WC gives the (110) surface of L21 AlNi2Hf (6.4 Å thick film) a density of states within about 0.2 eV of the Fermi level of 0.534 states/eV per atom.